At the DFT (PBEsol) level, the SrCuNiF6 (100) surface (C2) (thickness t = 8.1 Å) shows an ionization energy of 6.16 eV. At the r2SCAN meta-GGA level, Zn2CuAg12 (Immm) (remark: doubtful: the k-mesh, or the interpolation on it, may be too coarse) shows a lattice constant a of 3.985 Å, a b-axis lattice constant of 8.632 Å and a c of 14.39 Å. At the PET-OMat-S (machine-learned potential) level, the Ti2NbCo3 (001) surface (Imma) (thickness t = 17.6 Å) shows a surface energy σ of 2.07 J m-2. According to HSE06 hybrid DFT, the Ir2ZnGa (110) surface (P4/mmm) (thickness t = 8.5 Å) (remark: doubtful: it includes the strain energy of another functional's geometry) has a surface energy σ of 2.10 J m-2. According to HSE06 hybrid DFT, the (001) surface of YIrGa (Pnma) (11.5 Å film) (remark: doubtful: it includes the strain energy of another functional's geometry) has a surface energy σ of 1.58 J m-2. At the HSE06 hybrid DFT level, the PtNiO2 (11-20) surface (R-3m) (thickness t = 4.3 Å) (remark: not the ground state; doubtful: it includes the strain energy of another functional's geometry) shows a surface energy σ of 1.09 J m-2. According to r2SCAN+SOC, the neutral V_Pd defect (next to 8 Pd, 2 W and 2 Zn) in WPd6Zn (P4/mmm) (32 atoms/cell) has a near-Fermi-level density of states (DOS, window half-width ≈ 0.4 eV) of 0.463 states/eV per atom. According to DFT-LDA, a neutral Co vacancy in a sheet of CoCl3 (32-atom cell) has a net spin magnetization integrated over the cell of 2.999 μ_B and a maximum local spin moment of 0.467 μ_B. At the r2SCAN meta-GGA level, In2NP (P3m1) shows a lattice constant a of 3.852 Å and a c of 12.65 Å. According to r2SCAN meta-GGA, Ti substituting for Nb in Ta2NbWC3 (R3m) (1 in 4) has a lattice constant a of 3.097 Å, a c of 30.22 Å, an average nearest-neighbor distance at the 6-coordinate dopant site of 2.195 Å and a volumetric strain based on volume per atom of -0.665 %. According to DFT (PBEsol), Fe2Al3Si (Fd-3m) has a formation enthalpy of -0.47 eV per atom. At the r2SCAN+SOC level, the Si_V defect in A15 V3Ge (Pm-3n) (1 of 24 replaced) shows an energy of substitution of 0.07 eV. At the PET-OMat-S (machine-learned potential) level, Al substituting for Zn in Pd8AuZn2 (Immm) (1 in 6) shows an energy of substitution of -1.48 eV. According to MACE-MPA-0 (machine-learned potential), CaYSeS (R3m) has a formation enthalpy of -1.97 eV per atom. According to r2SCAN+SOC, the (100) surface of LaTiAlGe2 (I-4m2) (10.2 Å film) (remark: doubtful: it includes the strain energy of another functional's geometry) has a surface energy σ of 1.42 J m-2. At the DFT (PBEsol) level, Sc2Co3Cu2Au2 (Fmm2) shows a near-Fermi-level density of states (DOS, window half-width ≈ 0.4 eV) of 0.731 states/eV per atom, a spin polarization near EF of -33.16 % and a maximum local spin moment of 1.363 μ_B. At the DFT (PBEsol) level, RbKNaLiTe2 (Pmm2) (remark: doubtful) shows a hole effective mass (harmonic mean over directions) of 0.910 m₀. According to PBEsol+D3, a sheet of Mg2SeI2 has an ionization energy of 6.15 eV. According to SOGGA, Zr2NbCN2 (P-3m1) (remark: doubtful: it includes the strain energy of another functional's geometry) has a formation enthalpy of -1.38 eV per atom. At the HSE06 hybrid DFT level, Fe substituting for Ga in In3GaAs3Sb (R3m) (1 in 4) shows a theoretical ε(lowest unoccupied) − ε(highest occupied) of 0.153 eV, a net spin magnetization integrated over the cell of 5 μ_B and a maximum local spin moment of 3.704 μ_B. According to HSE06 hybrid DFT, SrRuGe3 (P6_3/mmc) has a theoretical electronic band gap of 0.00 eV. At the r2SCAN meta-GGA level, IrAgBi2O8 (P2/m) shows a near-Fermi-level density of states (DOS, window half-width ≈ 0.4 eV) of 0.444 states/eV per atom. According to N12, the neutral V_Pt defect in Pt6Ga8Si (R-3) (30 atoms/cell) has a near-Fermi-level density of states (DOS, window half-width ≈ 0.4 eV) of 0.260 states/eV per atom. According to DFT-LDA, a (101) film of ScAgAs2 (about 11 Å thick (on the ordered crystal's own axes)) has a near-Fermi-level density of states (DOS, window half-width ≈ 0.2 eV) of 0.429 states/eV per atom. According to r2SCAN+SOC, a neutral Al vacancy (next to 8 Al, 2 Mo and 2 Ta) in TaNbMoAl9 (Fmm2) (36-atom cell) has a near-Fermi-level density of states (DOS, window half-width ≈ 0.4 eV) of 0.178 states/eV per atom. At the r2SCAN meta-GGA level, the Ag7Cu2 (001) surface (P-1) (thickness t = 12.0 Å) shows an E_vac − EF of 4.31 eV. According to DFT (PBEsol), Ti6N2O (P-31m) has a near-Fermi-level density of states (DOS, window half-width ≈ 0.4 eV) of 0.755 states/eV per atom. At the DFT (PBEsol) level, the neutral V_Sn defect in HfRhSn (P-62c) (36 atoms/cell) shows a near-Fermi-level density of states (DOS, window half-width ≈ 0.4 eV) of 0.452 states/eV per atom. At the r2SCAN meta-GGA level, the HfTi5In6 (001) surface (Immm) (thickness t = 19.0 Å) shows an average distance from each atom to its closest neighbor of 2.958 Å, a slab thickness between the outermost nuclei of 17.32 Å and a shortest nearest-neighbor distance of 2.883 Å. At the SevenNet-l3i5+D3(BJ) (machine-learned potential) level, Al5InGa2Sb4As4 (P1) shows a mean atomic volume of 26.9 Å^3/atom. At the r2SCAN meta-GGA level, the N_O defect in pinchite (Hg5O4Cl2) (1 of 16 replaced) shows an energy of substitution of 3.41 eV. At the PET-OMat-S (machine-learned potential) level, the neutral V_Al defect in YMn2Al2C (P4/mmm) (pure-element reservoirs, 24-atom supercell) shows an E_form of 1.85 eV.